Simulation summary

TaW2Mo5 (I4/mmm) by WC => calculated energy band gap 0.00 eV
C4O2Se4 (P21/c), -0.75% biaxial strain in the (010) plane by HSE06+D3 => calculated energy band gap 3.49 eV
Hf4GaC2Te (No. 187) by HSE => calculated energy band gap 0.00 eV
NaLiZnSe2 (No. 156) by HSE => calculated energy band gap 2.21 eV
Mg2CdGeO4 (Cm) by r²SCAN => calculated energy band gap 0.48 eV
W3ZrS6Te2 (No. 44) by mBEEF => calculated energy band gap 0.00 eV
Ca2H3Br (No. 164) by DSH => calculated energy band gap 3.25 eV
SrCu (No. 139) by MS-B86bl => calculated energy band gap 0.00 eV
GdNiBi2 (P4/nmm) by PBEsol+DMFT (remark: 4f levels left out) => calculated energy band gap 0.00 eV
Sn3Si3C4Ge2 (No. 8), biaxially strained by -0.8% in the (001) plane by LAK => calculated energy band gap 0.00 eV
KHSO3 (No. 2) by GGA-PBEsol => calculated energy band gap 4.77 eV
C18H19Cl2FeN6O3S2 (No. 9) by RS-DDH => calculated energy band gap 2.46 eV
Mn3Si (trimanganese silicide) (No. 194) by HISS (remark: not the ground state) => calculated energy band gap 0.00 eV [experiment: Mn3Si (Fm-3m): band gap = 0 eV (metallic, no gap)]
AlPS2Se2 (No. 1) by DD-RSH-CAM => calculated energy band gap 3.33 eV
Nb2Sn3S10 (No. 12), strained +3% in shear between [010] and [100] by PBE0 (remark: doubtful: the cells may differ in a second way, such as a distortion that only some of them made, so their differences needn't come from the stated change) => calculated energy band gap 1.38 eV
C9H9ClN2O2 (No. 2), biaxially strained by +0.8% in the (001) plane by r²SCAN+D3(BJ)-ATM => calculated energy band gap 2.65 eV
PbGe3 (No. 115) by mBEEF => calculated energy band gap 0.00 eV
Ba2Au2Zn (No. 12), biaxially strained by +1.6% in the (001) plane by HSE03 => calculated energy band gap 0.00 eV
Ga4Al3InAs6Sb2 (No. 8) by WC => calculated energy band gap 0.24 eV
HfRu5Al4 (P4/mmm), at 5 GPa by M06-SX => calculated energy band gap 0.00 eV
ordered Mg0.25Hg0.75S (No. 160), +1% [1-100] uniaxial strain by HSE => calculated energy band gap 0.94 eV
K2ZrTaO6 (No. 225), biaxially strained by +2.25% in the (001) plane by HSE => calculated energy band gap 0.00 eV
Sc5Co4Sn (No. 123) by HSE03 (remark: doubtful: it relaxed to a cell whose proportions differ from the given one's by over 8%) => calculated energy band gap 0.00 eV
ordered Sr1.5Ca1.5Si5 (No. 5) by HSE12s => calculated energy band gap 0.00 eV